HSE06 on r2SCAN geometries run on a-InGaZnO₄ cooled at a rate of 270 × 10¹² K/s, H atom (neighbours Zn at 1.71 Å (which has 3 O), In at 1.80 Å (5 O); nearest O at 2.66 and 2.69 Å) at interstitial H (charge -1; as H on metal; nearest metals Zn at 1.7 Å, In at 1.8 Å, Zn at 2.9 Å, Ga at 3.2 Å and In at 3.4 Å) (remark: such values missed their lab check, which had only other elements; a learned potential made the glass; usually not the lowest form at this charge; includes a lasting rearrangement of the glass) finished: electric quadrupole coupling constant C_Q of the ²H nucleus = 0.091 MHz, quadrupole asymmetry parameter η = 0.01